Computed values

Formula & Functional & Remark & Electron barrier height [eV] & Hole barrier height [eV] \\
\hline
cubic HfRu(111) on top of tetragonal Ga$_{2}$Te$_{5}$(100) & r2SCAN+rVV10 with HSE06 band edges & this method failed a lab check: a barrier's change between two metals on one substrate & 1.13 & 0.369 \\
cubic Nb(110) on top of triclinic Ca$_{2}$V$_{2}$O$_{7}$(001) & r2SCAN+rVV10 with HSE06 band edges & this method failed a lab check: a barrier's change between two metals on one substrate & 0.647 & 3.86 \\
hexagonal Zr(0001) on top of tetragonal TmOI(001) & r2SCAN+rVV10 with HSE06 band edges & this method failed a lab check: a barrier's change between two metals on one substrate; 4f levels left out & 0.707 & 3.31 \\
Fm-3m NbN(100) on Fm-3m Rb2Te(111), fit 2 & r2SCAN+rVV10 with HSE06 band edges & this method failed a lab check: a barrier's change between two metals on one substrate & 0.656 & 1.86 \\